Na2Sn2O3 (No. 1); r2SCAN; ΔEf -1.54 eV/atom
CaPt3As (No. 107); linear response in r²SCAN; electron-phonon coupling constant λ 0.49
LaBN2 (No. 36); DD-r²SCANH with spin-orbit coupling; calculated VBM–CBM gap 3.46 eV
elpasolite Cs2KAlF6 (No. 225), gap: HSE06; the Bethe-Salpeter equation (on r²SCAN's bands, from HSE06's gap); excitation energy of the lowest bright exciton (using the HSE06 band gap) 8.06 eV